First-principles data

gas-phase ion-pair formation e⁻ + Al(SiMe3)Cl → Al(SiMe3)⁺ + Cl⁻ + e⁻ by PBE0-D3(BJ)//ωB97X-D3(BJ) (remark: not checked against measurements) => thermochemical threshold energy at 0 K 7.04 eV
amorphous oxide with a metal composition of In:Ga:Zn = 4:2:3, O atom (neighbours Ga at 1.92 Å (which has 5 O), Zn at 2.01 Å (4 O), In at 2.15 Å (6 O); 2.89 Å from the defect) at an O vacancy (charge +1; the missing O was bonded to 1 In, 1 Ga and 1 Zn; nearest metals In at 1.5 Å, Zn at 2.1 Å, Zn at 2.8 Å, Ga at 3.2 Å and Ga at 3.4 Å) by LAK on r²SCAN geometries (remark: not checked against measurements; a learned potential made the glass; this form is never the stable one in HSE06) => isotropic ¹⁷O hyperfine coupling -56.1 MHz, principal ¹⁷O hyperfine value (smallest in size) -46.3 MHz, principal ¹⁷O hyperfine value (middle in size) -46.9 MHz, principal ¹⁷O hyperfine value (largest in size) -75.2 MHz
Sr impurity replacing Hf at the 180° DW on (100) in the polar o-phase (Pca2_1) of HfO$_{2}$, with the tetragonal pattern reversed and the polar layers in register, charge -2, defect at (0, 0, 0) of the non-polar parent's cell, one defect per 51 Å² of wall, wall moving with oxygen crossing the cation plane by r²SCAN on r²SCAN+rVV10 geometries (remark: not checked against measurements) => barrier for the same area of wall without the defect 0.090 eV
polar Pca2₁ ZrO$_{2}$ containing Mg on 3.12% of cation sites together with compensating O-site vacancies on 1.56% of O sites, single-domain (001) epitaxial film at +2% in-plane biaxial strain, single Zr$_{31}$MgO$_{63}$ SQS, 1 ∥ long axis, 3 ∥ polarization defined relative to the fluorite phase by r²SCAN+rVV10 (remark: not checked against measurements) => piezoelectric constant e33 -2.07 C/m², piezoelectric constant e31 -2.81 C/m², piezoelectric constant e32 -2.12 C/m², piezoelectric constant e15 -0.51 C/m², piezoelectric constant e24 0.55 C/m²
amorphous oxide with a metal composition of In:Ga:Zn = 2:1:1, In atom (bonded to 6 O; 3.69 Å from the defect) at an O vacancy (charge 0; the missing O was bonded to 2 In, 1 Ga and 1 Zn; nearest metals Zn at 1.4 Å, In at 2.3 Å, In at 2.4 Å, Ga at 2.4 Å and Zn at 3.5 Å) by LAK on r²SCAN geometries (remark: such values missed their lab check, which had only other elements; a learned potential made the glass; it may ionize in a larger cell) => quadrupole coupling C_Q of ¹¹⁵In 202 MHz
MgO (Fm$\bar{3}$m, No. 225), substitutional Li impurity at the Mg site (Li$_\text{Mg}$) by DD-RSH-CAM (remark: a lower state may be missing; the host's gap may be too wide; this method missed its lab check) => transition level above valence band (0/-1) 1.86 eV, transition level below conduction band (0/-1) 6.66 eV [measured: MgO (Fm-3m): defect level above the valence band = 0.69 eV (single crystal, for Li, acceptor, Li on Mg site, thermal activation energy, thermally stimulated depolarisation), defect level above the valence band = 0.6 eV (for Li, acceptor on Mg site, hole release energy)]
gaseous SnMe(NH2)2, name: diamido(methyl)tin by ωB97M-V//ωB97X-D3(BJ) => Sn 5p share of the orbital emptied by vertical ionization 35 %, N 2p share of the orbital emptied by vertical ionization 28 %, Sn 5s share of the orbital emptied by vertical ionization 20 %, C 2p share of the orbital emptied by vertical ionization 9 %, share of the orbital emptied by vertical ionization that lies outside the free atoms' occupied shells 4 %, root-mean-square radius of the orbital emptied by vertical ionization 2.0 Å
Ge (Fd$\bar{3}$m, No. 227), B on Ge's site at the extrinsic stacking fault on (111), q = -1 by r²SCAN (VASP) => Bader charge of B (on the site nearest the fault plane) -0.3 e, shortest B-Ge distance (on the site nearest the fault plane) 2.155 Å, displacement of B off its site (on the site nearest the fault plane) 0.00 Å, Bader charge of B (far from the fault) -0.3 e, shortest B-Ge distance (far from the fault) 2.156 Å, displacement of B off its site (far from the fault) 0.00 Å
bulk HfF4 (C2/c), etch reaction HfF4(s) + 4 CH3OH(g) → Hf(OCH3)4(g) + 4 HF(g) by r²SCAN+rVV10 => overall reaction energy per atom removed 4.61 eV
monoclinic HfO$_{2}$ (P2$_{1}$/c, No. 14), Ag interstitial defect (Ag$_\text{i}$), spin magnetic moments of 1 and 0 μB in charge states 0 and -1, respectively by DFT (r2SCAN) (remark: one charge is never the lowest (negative U); such barriers missed their lab check, and real ones can be far lower) => classical capture barrier from the configuration-coordinate curves (electron capture at charge 0) 0.01 eV, Marcus capture barrier (electron capture at charge 0) 0.03 eV
unsupported (010) nanosheet comprising 6 cationic layers of m-Hf$_{0.5}$Zr$_{0.5}$O$_{2}$ (P21/c), alternating planes of hafnium and zirconium, subjected to a biaxial strain of +3%, pristine surfaces by r²SCAN+rVV10 (remark: not checked against measurements) => effective coordination number in cation layer 1 (counted from the face with the higher vacuum level) 5.1, effective coordination number in cation layer 2 (counted from the face with the higher vacuum level) 6.2, effective coordination number in cation layer 3 (counted from the face with the higher vacuum level) 6.4, effective coordination number in cation layer 4 (counted from the face with the higher vacuum level) 6.4, effective coordination number in cation layer 5 (counted from the face with the higher vacuum level) 6.2, effective coordination number in cation layer 6 (counted from the face with the higher vacuum level) 5.2
all-amorphous Al$_{2}$O$_{3}$-on-InGaZnO$_{4}$ stack, O atom (bonded to 2 Al at 1.76 to 1.82 Å and 1 Ga at 1.96 Å; 0.9 Å into the amorphous Al2O3 from the interface) in a stack by HSE06 ΔSCF (remark: atoms' shifts narrowly missed their lab check; one small model of the interface; the band offset between the layers probably has the wrong sign) => core-level O 1s binding-energy shift (relative to the mean line inside the amorphous InGaZnO4) -0.07 eV
Cu substituting for Si at the Σ7 (321)[-111] symmetric tilt grain boundary in diamond-cubic Si, substituting for Si 2.2 Å from the boundary plane, charge 0, one solute atom per 1.66 nm² by DFT (r2SCAN) (remark: not checked against measurements) => segregation energy from a substitutional site in bulk Si (negative if bound) -0.94 eV
(100) facet of RuAl, Al-terminated, with adsorbed Al atoms, surface cell area 1.07 nm² by RPBE//rev-vdW-DF2 (remark: not checked against measurements) => mean formation energy per adsorbate (0.9 per nm², against Al(s)) 0.73 eV, mean formation energy per adsorbate (13.0 per nm², against Al(s)) 0.05 eV
amorphous InGaZnO$_{4}$ bearing 6.9 OH groups per square nanometer, surface In atom (bonded to 5 O; 4.2 Å below the adsorbate-free surface's top heavy atom) beside reacted SiCl4 (split into Cl3Si (on O) and Cl (on Ga)), 0.86 nm⁻² coverage by r²SCAN on r²SCAN+rVV10 geometries (remark: one small patch, and a learned potential made the glass; the surface is metastable, as it has a lower form; other products may be lower) => Bader charge of In (ground state) 1.88 e, Bader charge of In (with the core hole, counting its charge) 2.30 e
bare noncrystalline Al$_{2}$O$_{3}$, reaction O-[C4H12NSi]* + MoO2Cl2 → O-MoOCl2(O[C4H12NSi])* at a full inhibitor layer of (dimethylamino)trimethylsilane (bound by SiMe3(NMe2) → SiC4H12N* + CH3*; 0.9 per nm²), 1.11 nm² supercell by rev-vdW-DF2//r²SCAN+rVV10 (remark: not checked against measurements; an unconfirmed saddle; one patch of a glass that a learned potential made) => transition-state energy (relative to the separated reactants) 1.14 eV, activation barrier (from the adsorbed state) 2.66 eV